DFT results

DFT (PBEsol) run on CuAl3 (#221) finished: crystal density = 4.060 g cm⁻³, mean NN distance = 2.754 angstrom, cell parameter a = 3.895 angstrom, shortest Cu nearest-neighbor distance = 2.754 angstrom
DFT (PBEsol) run on Sc2AlN3 (#164), at 3 gigapascals (remark: without LO-TO splitting) finished: highest-frequency Γ mode without LO–TO splitting = 708 cm-1
HSE06@PBE run on InS, sheet finished: calculated energy gap = 2.42 eV
HSE06 hybrid DFT run on WVSe4 (#187) finished: maximum site-projected spin moment = 1.282 Bohr magnetons